Calculated properties

When a Ga atom (bonded to 4 O; 2.41 Å from the defect) at interstitial H (charge -1; as a hydroxyl; nearest metals Ga at 2.4 Å, Ga at 2.6 Å, Ga at 2.7 Å, Ga at 2.8 Å and Ga at 2.9 Å) in amorphous Ga2O3 is calculated with r2SCAN meta-GGA (remark: such values missed their lab check; a learned potential made the glass; metals trap two of the electrons, and in HSE06 such forms are almost never as stable as charge +1; includes a lasting rearrangement of the glass), the quadrupole coupling C_Q of ⁷¹Ga is 19.8 MHz and the field-gradient asymmetry η is 0.71.